With harmonic transition-state theory on rev-vdW-DF2, we obtain for cyclo[CCHCH(O)CHCH]* → cyclo[CCCH(O)CHCH]* + H* on Mo(321) (remark: this method missed its lab check on barriers) a log10 of the rate constant of the forward reaction in s⁻¹ at 200 °C of 11.2, a log10 of the rate constant of the forward reaction in s⁻¹ at 300 °C of 11.7, a log10 of the rate constant of the forward reaction in s⁻¹ at 400 °C of 12.0 and a log10 kb (s⁻¹ per site, unit coverages) at 300 °C of 3.4.
With harmonic transition-state theory on optB88-vdW//rev-vdW-DF2, we obtain for the reaction Ru(PhEt)(chd)* → Ru(cyclo[C(CHCH3)CHCHCHCHCH])(chd)* + H* on Ru(0001) precovered with 7.5 O per nm² (1.59 nm² cell, PhEt: ethylbenzene, chd: 1,3-cyclohexadiene) (remark: the same calculation in rev-vdW-DF2 missed its lab check on clean surfaces' barriers; may be too fast, as any rise to the separated fragments isn't counted) a log10 of the rate constant of the forward reaction in s⁻¹ at 200 °C of 8.9, a log10 of the rate constant of the forward reaction in s⁻¹ at 300 °C of 9.6 and a log10 of the rate constant of the forward reaction in s⁻¹ at 400 °C of 10.0.
Calculations on the surface dissociation step CO2* + * → CO* + O* on Al/Sc-terminated Al3Sc(111) with harmonic transition-state theory on r2SCAN+rVV10//rev-vdW-DF2 (remark: the same calculation in rev-vdW-DF2 missed its lab check on barriers) yield a log10 of the rate constant of the forward reaction in s⁻¹ at 200 °C of 10.3, a log10 of the rate constant of the forward reaction in s⁻¹ at 300 °C of 11.0, a log10 of the rate constant of the forward reaction in s⁻¹ at 400 °C of 11.5, a log10 kb (s⁻¹ per site, unit coverages) at 300 °C of -2.7 and a common logarithm of the reaction probability per molecule striking the surface from the gas at 300 °C of 0.0.
Calculations on the reaction SiH3SiH2* → SiH3* + SiH2* on Mo/Si-terminated tetragonal MoSi2(110) with harmonic transition-state theory on rev-vdW-DF2 (remark: this method missed its lab check on barriers; an adsorbate has partly split) yield a log10 of the rate constant of the forward reaction in s⁻¹ at 200 °C of 7.4, a log10 of the rate constant of the forward reaction in s⁻¹ at 300 °C of 8.4 and a log10 of the rate constant of the forward reaction in s⁻¹ at 400 °C of 9.0.
Calculations on the reaction CHNH2* → CNH2* + H* on Al/Co-terminated CoAl(110) with harmonic transition-state theory on optB88-vdW//rev-vdW-DF2 (remark: the same calculation in rev-vdW-DF2 missed its lab check on barriers; the saddle is mainly another motion than the bond's breaking) yield a log10 of the rate constant of the forward reaction in s⁻¹ at 200 °C of 11.6, a log10 of the rate constant of the forward reaction in s⁻¹ at 300 °C of 11.9, a log10 of the rate constant of the forward reaction in s⁻¹ at 400 °C of 12.1 and a log10 kb (s⁻¹ per site, unit coverages) at 300 °C of 1.3.
Calculations on *CO2 → *CO + *O on Rh(111) predosed with oxygen to 6.0 atoms nm⁻² (cell cross-section 1.01 nm^2) with harmonic transition-state theory on RPBE//rev-vdW-DF2 (remark: the barrier may be too high, as the path starts above the reactants' lowest state; the reactant is unbound in this method, so this means little) yield a log10 of the rate constant of the forward reaction in s⁻¹ at 200 °C of -7.1, a log10 of the rate constant of the forward reaction in s⁻¹ at 300 °C of -3.9 and a log10 of the rate constant of the forward reaction in s⁻¹ at 400 °C of -1.7.
With harmonic transition-state theory on optB88-vdW//rev-vdW-DF2, we obtain for the reaction cyclo[CCCH2CCHCHCHCH]* → CH2CCHCHCHCHCC* on Si-terminated PtSi(011) (axes b < a < c) (remark: the same calculation in rev-vdW-DF2 missed its lab check on barriers) a log10 of the rate constant of the forward reaction in s⁻¹ at 200 °C of 9.6, a log10 of the rate constant of the forward reaction in s⁻¹ at 300 °C of 10.5, a log10 of the rate constant of the forward reaction in s⁻¹ at 400 °C of 11.1 and a log10 of the reverse rate coefficient in s⁻¹ at 300 °C of 5.1.
Calculations on the reaction Ir(cod)(Cp)* → Ir(cyclo[CCH2CH2CHCHCH2CH2CH])(Cp)* + H* on Ir(211) (cod: 1,5-cyclooctadiene) with harmonic transition-state theory on rev-vdW-DF2 (remark: this method missed its lab check on barriers) yield a log10 of the rate constant of the forward reaction in s⁻¹ at 200 °C of 9.8, a log10 of the rate constant of the forward reaction in s⁻¹ at 300 °C of 10.3, a log10 of the rate constant of the forward reaction in s⁻¹ at 400 °C of 10.6, a log10 kb (s⁻¹ per site, unit coverages) at 300 °C of -18.1 and a common logarithm of the reaction probability per molecule striking the surface from the gas at 300 °C of 0.0.
Calculations on SiBr2N(CH3)2* → SiBrN(CH3)2* + Br* on the Si-terminated tetragonal WSi2(112) surface with harmonic transition-state theory on rev-vdW-DF2 (remark: this method missed its lab check on barriers) yield a log10 of the rate constant of the forward reaction in s⁻¹ at 200 °C of 11.5, a log10 of the rate constant of the forward reaction in s⁻¹ at 300 °C of 11.7, a log10 of the rate constant of the forward reaction in s⁻¹ at 400 °C of 11.8 and a log10 kb (s⁻¹ per site, unit coverages) at 300 °C of 9.6.
Calculations on the rearrangement of adsorbed Ta(NH2)I to adsorbed Ta(HI)(NH) on the N-terminated (10-11) surface of ε-TaN with harmonic transition-state theory on r2SCAN+rVV10//rev-vdW-DF2 (remark: the same calculation in rev-vdW-DF2 missed its lab check on barriers) yield a log10 of the rate constant of the forward reaction in s⁻¹ at 200 °C of -12.1, a log10 of the rate constant of the forward reaction in s⁻¹ at 300 °C of -7.5, a log10 of the rate constant of the forward reaction in s⁻¹ at 400 °C of -4.2 and a log10 of the reverse rate coefficient in s⁻¹ at 300 °C of 7.6.
With harmonic transition-state theory on rev-vdW-DF2, we obtain for the reaction Ir(CH3C(O)CHC(CH2)O)(CO)2* → Ir(CO)2* + CH3C(O)CHC(CH2)O* on Si-terminated IrSi(011) (axes b < a < c) (remark: this method missed its lab check on barriers; a bond is so stretched that an adsorbate may be little more than its pieces) a log10 of the rate constant of the forward reaction in s⁻¹ at 200 °C of 7.3, a log10 of the rate constant of the forward reaction in s⁻¹ at 300 °C of 8.2 and a log10 of the rate constant of the forward reaction in s⁻¹ at 400 °C of 8.9.
Calculations on C2H5* → CH3CH* + H* on the Ni/Si-terminated NiSi(010) surface (lattice parameters b < a < c) with harmonic transition-state theory on rev-vdW-DF2 (remark: this method missed its lab check on barriers) yield a log10 of the rate constant of the forward reaction in s⁻¹ at 200 °C of 0.7, a log10 of the rate constant of the forward reaction in s⁻¹ at 300 °C of 2.9, a log10 of the rate constant of the forward reaction in s⁻¹ at 400 °C of 4.5 and a log10 kb (s⁻¹ per site, unit coverages) at 300 °C of 2.0.
With harmonic transition-state theory on RPBE//rev-vdW-DF2, we obtain for loss of one H atom from adsorbed AlHI2 to the surface, forming AlI2* and H*, on Al-terminated CuAl2(001) (θ phase) a log10 of the rate constant of the forward reaction in s⁻¹ at 200 °C of 8.8, a log10 of the rate constant of the forward reaction in s⁻¹ at 300 °C of 9.5, a log10 of the rate constant of the forward reaction in s⁻¹ at 400 °C of 10.0, a log10 kb (s⁻¹ per site, unit coverages) at 300 °C of 9.4 and a common logarithm of the reaction probability per molecule striking the surface from the gas at 300 °C of 0.0.
Calculations on hydrogen abstraction from NH3* by iPr-amd* yielding NH2* and HiPr-amd* on the (111) surface of copper (HiPr-amd: N,N'-diisopropylacetamidine, iPr-amd: N,N'-diisopropylacetamidinate) with harmonic transition-state theory on optB88-vdW//rev-vdW-DF2 (remark: the same calculation in rev-vdW-DF2 missed its lab check on barriers) yield a 200 °C forward rate constant per site at unit coverages, log10(k/s⁻¹) of 4.2, a 300 °C forward rate constant per site at unit coverages, log10(k/s⁻¹) of 5.4, a 400 °C forward rate constant per site at unit coverages, log10(k/s⁻¹) of 6.3 and a log10 kb (s⁻¹ per site, unit coverages) at 300 °C of 9.1.
Calculations on the surface dissociation step AlCl4* + * → AlCl3* + Cl* on Al/Ni-terminated NiAl(110) with harmonic transition-state theory on optB88-vdW//rev-vdW-DF2 (remark: the same calculation in rev-vdW-DF2 missed its lab check on barriers) yield a log10 of the rate constant of the forward reaction in s⁻¹ at 200 °C of 3.4, a log10 of the rate constant of the forward reaction in s⁻¹ at 300 °C of 5.0, a log10 of the rate constant of the forward reaction in s⁻¹ at 400 °C of 6.1 and a log10 kb (s⁻¹ per site, unit coverages) at 300 °C of 2.3.
With harmonic transition-state theory on rev-vdW-DF2, we obtain for the reaction Al(CH3CH(CH2)CH3)3* + Ti(CH3)Cl3* → Al(CH3CH(CH2)CH3)3Cl* + Ti(CH3)Cl2* on Al-terminated γ-TiAl(110) (remark: this method missed its lab check on barriers; the saddle is only one stage's, and another may be higher; DFT didn't follow the whole path) a 200 °C forward rate constant per site at unit coverages, log10(k/s⁻¹) of 9.3, a 300 °C forward rate constant per site at unit coverages, log10(k/s⁻¹) of 10.3, a 400 °C forward rate constant per site at unit coverages, log10(k/s⁻¹) of 10.9 and a log10 kb (s⁻¹ per site, unit coverages) at 300 °C of 11.2.
Calculations on the reaction CoCl2* + SiH3* → CoCl* + SiH3Cl* on Si-terminated CoSi2(111) with harmonic transition-state theory on r2SCAN+rVV10//rev-vdW-DF2 (remark: the same calculation in rev-vdW-DF2 missed its lab check on barriers; only an estimate, as no saddle converged; further bonds break past the saddle) yield a 200 °C forward rate constant per site at unit coverages, log10(k/s⁻¹) of 3.7, a 300 °C forward rate constant per site at unit coverages, log10(k/s⁻¹) of 5.7, a 400 °C forward rate constant per site at unit coverages, log10(k/s⁻¹) of 7.0 and a log10 kb (s⁻¹ per site, unit coverages) at 300 °C of 13.1.
Calculations on the reaction SiI3CH3* → SiI2CH3* + I* on Si-terminated ZrSi2(021) (axes c < a < b) with harmonic transition-state theory on r2SCAN+rVV10//rev-vdW-DF2 (remark: the same calculation in rev-vdW-DF2 missed its lab check on barriers) yield a log10 of the rate constant of the forward reaction in s⁻¹ at 200 °C of 10.9, a log10 of the rate constant of the forward reaction in s⁻¹ at 300 °C of 11.2, a log10 of the rate constant of the forward reaction in s⁻¹ at 400 °C of 11.4, a log10 kb (s⁻¹ per site, unit coverages) at 300 °C of -6.2 and a common logarithm of the reaction probability per molecule striking the surface from the gas at 300 °C of -0.3.
With harmonic transition-state theory on optB88-vdW//rev-vdW-DF2, we obtain for the reaction TaBr* + H* → Ta* + HBr* on Si-terminated TaSi2(10-12) (remark: the same calculation in rev-vdW-DF2 missed its lab check on barriers; the saddle is mainly another motion than the bond's breaking) a 200 °C forward rate constant per site at unit coverages, log10(k/s⁻¹) of -15.4, a 300 °C forward rate constant per site at unit coverages, log10(k/s⁻¹) of -10.2, a 400 °C forward rate constant per site at unit coverages, log10(k/s⁻¹) of -6.6 and a log10 kb (s⁻¹ per site, unit coverages) at 300 °C of 12.6.